Computed values

With PBEsol, we obtain for Ti₂PdNi₃Al₂ (space group P-4m2) (+1.5% [001]/[100] shear strain) a lowest ω_opt(Γ) (< 0 if imaginary) of 71.43 cm-1.